TaNi2Al5 [I4/mmm], P = 6 GPa by r²SCAN -> lattice constant a 3.891 Å, lattice constant c 13.99 Å, density 6.792 g/cm³, mean distance to the nearest neighbour 2.474 Å, mean distance from the Ni site to its 12 nearest neighbours 2.542 Å